First-principles data

Si2O9P2 (space group I4/m) by r²SCAN (remark: without LO-TO splitting) => top optical phonon 1284 cm-1